Simulation summary

GW (G₀W₀@PBEsol) predicts that ZrGeO4 (Cm) has a computed VBM–CBM gap of 4.95 eV.
hybrid DFT (HSE06) predicts that Cd7BeS6Se2 (P3m1) ((11-20)-plane biaxial strain: +1%) has a computed lowest direct band-gap energy E_dir of 1.583 eV, an E(ε) − E(0) of 1.129 meV per atom and a mean biaxial stress (tension positive) of 0.856 GPa.